DFT results

Q: What does rev-vdW-DF2 give for the band of the bend of OH bonded to Al (the higher in wavenumber of 2 such; one mode per cell) at the reacting site before the step Al-O-H* + Hf(NMe2)4 → Al-O-Hf(NMe2)3* + HNMe2 (earlier: AlMe3 monomer binds at O-H and loses Me as CH4, then H2O replaces the grafted group's Me with OH, releasing CH4 (twice)) on α-cristobalite SiO2(101) with a single-silanol density of 4.9 nm⁻² (cell area 1.6 nm²) (remark: such values missed their lab check in r2SCAN+rVV10; less sure, as it couples to atoms that were held)?
A: The band position (harmonic approximation) is 688 cm^-1.